Calculated properties

## YScInN3 (space group Pmmn), (0 1 0) surface, 4.7 Å thick
HISS results
calculated band gap: 2.80 eV

## In2Al2PSb3 (space group Pm), neutral In vacancy (next to 1 P and 3 Sb), 32-atom cell, from the pure elements
HSE06 results
remark: doubtful: it includes the strain energy of another functional's geometry
formation energy: 2.09 eV

## In2SnS (space group I-42d), (1 1 0) surface, 6.6 Å thick
MS0 results
calculated smallest direct gap: 0.327 eV

## Hf6NiTe2 (space group P31m)
PBEsol results
density of states within about 0.4 eV of the Fermi level: 0.635 states/eV per atom

## heterogenite-3R (HCoO2), neutral hydrogen monovacancy (V_H), supercell of 64 atoms
B1WC results
net spin moment of the cell: 1 μB

## SrHfO3 (space group Pnma), indium dopant on a hafnium site (In_Hf), on 1 of 8 sublattice sites
HSE06 results
substitution energy: 9.07 eV

## Ge3Si11 (space group Cm), neutral Si vacancy (site 3 of 11), 28-atom cell, Si-rich
HSE06 results
remark: doubtful: it includes the strain energy of another functional's geometry
formation energy: 3.87 eV

## FeAl5 (space group Pmma), (0 0 1) surface, 6.9 Å thick
r2SCAN results
mean distance to the nearest neighbour: 2.526 Å
distance between the film's outermost nuclei: 5.887 Å
shortest distance between two atoms: 2.466 Å